First-principles data

elpasolite Cs2KEuCl6
functional: r2SCAN+rVV10
E_f: -2.37 eV per atom

Zr3Nb2GaAl3 [P-3m1]
functional: DFT (r2SCAN)
E_f: -0.39 eV per atom